Calculated properties

Calculations on a near-interface Ga dangling bond backed by three N, SiO2 on the polar faces of Al0.25Ga0.75N (0.6 Å into the Al0.25Ga0.75N from interface 1, the metal face, (0001), of Al0.25Ga0.75N against SiO2, total charge 0, reaction: Ga• + H2O → Ga-OH + H) with RPBE (remark: one path at one site in one model; the released atom ends up bonded, not free; the products have a lower arrangement; not checked against measurements) yield an EFS relative to neutral DB + H2O(g) of 0.14 eV.